r2SCAN+rVV10 predicts that a polar Pca2_1 Hf₀.₅Zr₀.₅O₂(001) slab between the O faces of two RuO₂(100) electrodes shorted together (8 cation planes thick, ordered alloy, rutile RuO2 strained to fit the film, abrupt single-domain model, polarization counted from cubic fluorite, with 1 O added for each outermost cation at its top interface, polarized toward the top interface, at the interface that the polarization points toward) (remark: not checked against measurements; the film reconstructed here) has an interplanar distance from the film's interfacial cation layer to the nearest electrode plane of 2.38 Å, a rumpling of the electrode's first atomic plane of 0.53 Å, an electrode Bader charge (half nearest the interface) of 1.35 e/nm², a ⟨q_Bader⟩ of the film's outermost O atoms of -0.97 e and a max. height of film O above the film's terminating cation layer of 1.90 Å.

r2SCAN+rVV10 gives the short-circuited Au/PbZr₀.₅Ti₀.₅O₃/Au heterostructure (tetragonal P4mm film, all layers (001)-oriented) (17 cation planes thick, ending in (Zr,Ti)O2, ordered alloy, fcc Au strained to fit the film, abrupt single-domain model, at the interface that the polarization points toward) (remark: not checked against measurements) an interplanar distance from the film's interfacial cation layer to the nearest electrode plane of 2.39 Å, a rumpling of the electrode's first atomic plane of 0.00 Å, an electrode Bader charge (half nearest the interface) of -2.42 e/nm², a ⟨q_Bader⟩ of the film's outermost O atoms of -1.24 e and a max. height of film O above the film's terminating cation layer of -0.41 Å.

r2SCAN+rVV10 predicts that a shorted capacitor of polar (Pca21) Hf0.5Zr0.5O2 (001) between Ti-ended TiN(111) electrodes (8 cation planes thick, ordered alloy, rock-salt TiN strained to fit the film, single domain, polarization counted from cubic fluorite, with Ge in place of all the outermost cations at its top interface, polarized toward the top interface, at the interface that the polarization points toward) (remark: not checked against measurements; an interface reacted; the film reconstructed here) has an interplanar distance from the film's interfacial cation layer to the nearest electrode plane of 2.71 Å, a rumpling of the electrode's first atomic plane of 0.22 Å, an electrode Bader charge (half nearest the interface) of 10.28 e/nm², a ⟨q_Bader⟩ of the film's outermost O atoms of -1.26 e and a max. height of film O above the film's terminating cation layer of 1.81 Å.

r2SCAN+rVV10 gives a wurtzite-phase Ga₀.₆₇Sc₀.₃₃N (0001) layer between two grounded Al-terminated RuAl (001) contacts (8 cation planes thick, ordered alloy with zigzag chains of the rarer cation, CsCl-type RuAl strained to fit the film, abrupt single-domain model, at the interface that the polarization points toward) (remark: not checked against measurements) an interplanar distance from the film's interfacial cation layer to the nearest electrode plane of 2.33 Å, a rumpling of the electrode's first atomic plane of 0.44 Å, an electrode Bader charge (half nearest the interface) of 2.07 e/nm², a ⟨q_Bader⟩ of the film's outermost N atoms of -1.68 e and a max. height of film N above the film's terminating cation layer of -0.12 Å.

r2SCAN+rVV10 predicts that (0001)-oriented wurtzite Al₀.₆₇Sc₀.₃₃N between shorted (110)-oriented molybdenum electrodes (8 cation planes thick, ordered alloy with zigzag chains of the rarer cation, bcc Mo strained to fit the film, single domain, with Ga in place of all the outermost cations at its top interface, polarized away from the top interface, at the interface that the polarization points toward) (remark: not checked against measurements; an interface reacted) has an interplanar distance from the film's interfacial cation layer to the nearest electrode plane of 2.58 Å, a rumpling of the electrode's first atomic plane of 0.43 Å, an electrode Bader charge (half nearest the interface) of -3.31 e/nm², a ⟨q_Bader⟩ of the film's outermost N atoms of -2.23 e and a max. height of film N above the film's terminating cation layer of -0.31 Å.